Calculated properties

According to DD-r2SCAN, rhenium incorporated on the hafnium sublattice (ReHf) in m-HfO2 (net spin 1 μB at charge +2 and 2 μB at charge +1) (remark: the host also self-traps holes; such barriers missed their lab check, and real ones can be far lower) has an E_b (Marcus), hole capture, q = +1 of 0.30 eV. At the HSE06 level, palladium incorporated on the silicon sublattice (PdSi) in 4H-SiC (on the hexagonal site of Si, net spin 1 μB at charge +1 and 2 μB at charge 0) (remark: such barriers missed their lab check, and real ones can be far lower) shows an E_b (Marcus), hole capture, q = 0 of 0.39 eV. At the r2SCAN level, interstitial Ti in diamond cubic Si (Fd-3m) (net spin 3 μB at charge +1 and 2 μB at charge 0) (remark: this level is far from its measurements; such barriers missed their lab check, and real ones can be far lower) shows a ΔE_b for e⁻ capture (Marcus), initial charge state +1 of 0.02 eV and a classical hole trapping barrier from configuration-coordinate potential energy curves, defect charge 0 before capture of 1.97 eV. According to HISS, a vacancy of Si in β-Si3N4 (P63/m) (net spin 0 μB at charge -2 and 1 μB at charge -3) (remark: a lower electronic state was found; other motions may carry the capture; one vibration describes it poorly; such barriers missed their lab check, and real ones can be far lower) has an E_b (Marcus), hole capture, q = -3 of 0.01 eV. According to r2SCAN, As on O's site in β-Ga2O3 (C2/m) (on the O site with 4 Ga neighbours at a mean 2.01 Å, net spin 0 μB at charge +3 and 1 μB at charge +2, in a metastable form at charge +2) (remark: it has rearranged away from the named sites; one charge is never the lowest (negative U); the host also self-traps holes; from an extrapolated curve; such barriers missed their lab check, and real ones can be far lower) has an E_b (Marcus), hole capture, q = +2 of 0.13 eV. According to DD-r2SCAN, iridium at an interstitial site (Ir(i)) in sapphire (Al2O3) (net spin 0 μB at charge +3 and 1 μB at charge +2, in a metastable form at charge +3) (remark: the same atoms are lower as another defect; the carrier changes its orbital on the way; such barriers missed their lab check, and real ones can be far lower) has a ΔE_b for e⁻ capture (Marcus), initial charge state +3 of 1.09 eV, a classical hole trapping barrier from configuration-coordinate potential energy curves, defect charge +2 before capture of 1.49 eV and an E_b (Marcus), hole capture, q = +2 of 1.16 eV.